First-principles data

| compound | symmetry | case | functional | remark | avg. in-plane stress (+ = tension) [GPa] |
|---|---|---|---|---|---|
| zinc-blende ZnS | F-43m | +1.5% biaxial strain in the (001) plane | DFT-PBEsol | doubtful | 1.111 |